HSE06 run on ordered Ba0.5Ca0.5Te in P4/nmm finished: calculated E_gap = 2.1 eV
HSE06 run on Cr1 F2 Na1 O1 in C2/c finished: calculated E_gap = 3.0 eV